NaHF2 (space group Pnnm), (001) surface, 6.9 Å film; DFT (r2SCAN); electron affinity (EA) 1.02 eV
K₂UO₄ (space group I4/mmm), (001) slab, 19.8 Å thick; LDA+U; electron affinity (EA) 1.13 eV
LuInO3 (space group Pnma), (001) surface, 10.8 Å film; r2SCAN+D4; electron affinity (EA) 3.83 eV
AlCl₃ (space group R-3), two-dimensional (2D) nanosheet, 3-layer-thick film; HSE06+D3; electron affinity (EA) 1.88 eV
RbHS (space group P21/m), (010) surface, 15.1 Å film; hybrid DFT (HSE06); electron affinity (EA) 1.40 eV
GeSc₂Te₄ (space group I-4m2), (100) slab, 5.9 Å thick; DFT (r2SCAN); electron affinity (EA) 4.13 eV
PbO (space group P212121), (001) surface, 13.0 Å film; DFT (r2SCAN); electron affinity (EA) 2.69 eV
InAlO₃ (space group Pnma), (100) slab, 7.9 Å thick; hybrid DFT (HSE06); electron affinity (EA) 4.40 eV
SrHN (space group I4mm), (100) surface, 9.4 Å film; DFT (r2SCAN); electron affinity (EA) 1.33 eV
CsSnBi (space group P6₃mc), (10-10) slab, 4.0 Å thick; PBEsol+D3(BJ); electron affinity (EA) 3.62 eV
InGaAl2O6 (space group C2/c), (001) surface, 7.8 Å film; r2SCAN+D3(BJ); electron affinity (EA) 4.99 eV
YSeF (space group P63/mmc), (11-20) surface, 3.9 Å film; hybrid DFT (HSE06); electron affinity (EA) 4.68 eV
Tl₂ReBr₆ (space group C2/m), two-dimensional (2D) nanosheet, 1 layer thick; HSEsol (remark: not the ground state); electron affinity (EA) 4.40 eV
Rb₂KCoH₆ (space group Fm-3m), (110) slab, 11.7 Å thick; DFT (PBEsol); electron affinity (EA) 1.50 eV
Ag₂HgGeS₃Se (space group Cm), (010) slab, 11.9 Å thick; DFT (r2SCAN); electron affinity (EA) 4.99 eV
SnSi4C2Ge3 (space group Imm2), (100) surface, 7.0 Å film; GAM; electron affinity (EA) 4.31 eV